r²SCAN predicts that Y4MgCu (space group F-43m) has a transport spin polarization (negative if minority spins dominate) of 10 %, a minimum plasma frequency over all directions of 1.13 eV, an ωp (maximum over directions) of 1.13 eV, a resistivity × mean free path (ρλ) of 47.8 10⁻¹⁶ Ω m², a resistivity–mean free path product along the most favorable axis of 47.8 10⁻¹⁶ Ω m² and a ρ0λ along the worst transport axis of 47.8 10⁻¹⁶ Ω m².
r²SCAN gives Sn₂Ti (space group No. 70) a ρ(300 K) of 70 μΩ·cm.
PBEsol gives AgIrNd₂ (space group No. 11) a G of 25 GPa and a Young's modulus of elasticity of 68 GPa.
G₀W₀@r2SCAN predicts that Zr₄ScN₄ (space group No. 87) has a hot-electron lifetime at 2 eV (G0W0) of 6.7 fs, an electron IMFP at 2 eV (G0W0) of 2.9 nm, an electron IMFP at 5 eV (G0W0) of 0.5 nm, a G0W0 hole lifetime at 2 eV of 5.1 fs and a hole IMFP at 2 eV (G0W0) of 1.6 nm.